Simulation summary

Q: What does r²SCAN give for nickel replacing zirconium (Ni_Zr) in baddeleyite (zirconium dioxide) (μ_tot(q = 0) = 2 μB, μ_tot(q = -1) = 1 μB) (remark: the same atoms are lower as another defect; the spin is unsure; the host also self-traps holes; such energies were too low in their lab check)?
A: The E_opt (vertical), hole photoionization to the valence band from charge 0 is 1.45 eV.

Q: What does LDA give for yttrium-doped wurtzite ZnO (8.33% of the cation sites) with 4.17% compensating cation vacancies (unstressed, one Zn42Y4O48 SQS, uniform polarity inversion across the flat-layer hexagonal state) (remark: not checked against measurements)?
A: The switching barrier E_b is 119.7 meV per formula unit and the energy difference between the reversed and initial states at fixed dopant positions is -0.4 meV per formula unit.

Task: estimate the r²SCAN on r²SCAN+rVV10 geometries result for a freestanding HfO2 membrane with (111) faces and 2 cation layers, derived from the polar oIII polymorph (Pca2_1) (top and bottom surfaces each losing 4 O per 45 Å² cell and gaining 2 F per O lost, polar direction c) (remark: not checked against measurements; includes the effect of the field from its faces' net charge; it may have no barrier to the lower form; only metastable).
Answer: excess energy normalised to surface area, averaged over both sides, taking the crystal and free HF and H2O at 0 K as zero -0.844 J/m2, relative energy (references: monoclinic P21/c bulk, free HF and free H2O, 0 K) -529.9 meV per cation and formation energy of the F-substituted slab from the clean slab and HF with loss of H2O, per O replaced by 2 F (negative if favourable) -1.547 eV

Q: What does r²SCAN+rVV10 give for the etch step (*O)SiF3 + CH3F(g) → *OCH3 + SiF4(g) (CH3F breaking the last Si-O back bond; once the site has reacted with 1 HF) on α-quartz SiO2(0001) with 9.7 × 10¹⁴ F atoms/cm² (supercell cross-section 1.44 nm²) (remark: this method missed its lab check on barriers; a barrierless path may exist; a higher saddle may lie on the way; other bonds change too; the saddle covers only a later part of the step)?
A: The activation energy E_a with respect to the adsorbed reactant state is 3.09 eV, the ΔE‡ measured from the separated reactants is 2.81 eV and the overall activation barrier including desorption (largest uphill energy difference from any state to a later one) is 3.09 eV.

Task: estimate the RPBE//rev-vdW-DF2 result for adsorbed MoO2Br2 on Mo(110) with preadsorbed Al at 14.3 atoms/nm² (cell cross-section 1.12 nm^2) (remark: the same calculation in rev-vdW-DF2 missed its lab check on clean surfaces; an adsorbed state may be short-lived; it may split as it lands).
Answer: adsorption energy (negative values indicate binding) -2.13 eV and change in adsorption energy relative to the clean surface (positive = weaker binding) 1.16 eV

Task: estimate the RPBE//rev-vdW-DF2 result for CH2CHCH2-precovered Ir(111) (2.9 CH2CHCH2 per nm²) with adsorbed N2H4 (cell cross-section 1.03 nm^2) (remark: the same calculation in rev-vdW-DF2 missed its lab check on clean surfaces).
Answer: adsorption energy (negative values indicate binding) 0.08 eV and change in adsorption energy relative to the clean surface (positive = weaker binding) 0.82 eV

Q: What does HSE06-D3//r²SCAN+rVV10 give for OH adsorbed on chlorinated α-Al2O3(0001), with 5.1 terminal Cl and 5.1 bridging OH per nm² (coverage 0.73 per nm², intact) (remark: not checked against measurements)?
A: The E_ads (negative for stable adsorption) is -1.13 eV.

Task: estimate the r²SCAN+rVV10 result for a bilayer of GaSe-type In2SSe (Se-In-In-S from the bottom) on GaSe-type In2SSe (S-In-In-Se from the bottom) sliding from AbbA BccB to AbbA CaaC stacking (sites lettered from the bottom, anions in capitals) (remark: not checked against measurements).
Answer: FK-model line energy of a shear stacking boundary 0.629 eV/nm, tensile domain-wall energy per unit length in the FK model 1.061 eV/nm and tensile DW width (FK model) 6.38 nm

Task: estimate the TASK on r²SCAN+rVV10 geometries result for a shorted capacitor of wurtzite AlN (0001) between Pt(111) electrodes (8 cation planes thick, fcc Pt strained to fit the film, abrupt single-domain model, with 1 N added for each outermost cation at its top interface, polarized away from the top interface) (remark: not checked against measurements; an electrode reconstructed).
Answer: out-of-plane electric field in the film (negative when opposite to the polarization) -3.1 MV/cm

Task: estimate the rev-vdW-DF2 on r²SCAN+rVV10 geometries result for the reaction Si-CH3 + H2S → Si-SH + CH4 of one molecule with one Si-CH3 bond in a-SiC:H (42 at.% H, Si40C44H60) (single 1.85 Å bond chosen for low E_TS, 4 C around the attacked Si, 3 H and 1 Si around the leaving C, whose other bonds make 105°, 111° and 116° with this one) (remark: barely checked against measurements; the glass is a bond-switching model; probably about 0.2 eV too low, to judge by coupled cluster on molecules).
Answer: saddle-point energy (isolated molecule + pristine glass taken as zero) 1.85 eV and activation energy E_a from the lowest-energy pre-reaction state at the bond 1.73 eV

Q: What does HSE06 give for a pair made of calcium replacing gallium and a lithium interstitial defect (Ca_Ga–Li_i) in wurtzite gallium nitride (charge +1, spin 1/2, about Cs symmetry, nucleus: Ca with 5 N at 2.17 to 2.88 Å and 1 Li at 2.47 Å, part of the defect, 2.17 Å from the atom with the most spin)?
A: The C_Q(⁴³Ca) is 1.15 MHz, the η is 0.58, the Voronoi atomic spin population ρ is 0.045 electrons, the PAW-sphere s spin population of the atom is 0.006 electrons, the p-orbital spin population in the atom's PAW sphere is 0.015 electrons and the d-orbital spin population in the atom's PAW sphere is 0.030 electrons.

Task: estimate the binary-encounter-Bethe (BEB) theory on Hartree-Fock orbitals with an ωB97M-V threshold result for gaseous Hf(NMe2)3(OSiH3) (name: tris(dimethylamido)(siloxo)hafnium) (remark: not checked against measurements).
Answer: maximum total electron-impact ionization cross section 32.6 Å² and electron energy at the peak of the ionisation cross section 76 eV